Crystal	Case	Method	Remark	Enthalpy of mixing from the two-dimensional end members MoWS4 and ReWS4 of the same structure type [meV per atom]
ReMoW2S8	sheet	r2SCAN	doubtful: the cell and its end members may not have kept one structure	3.261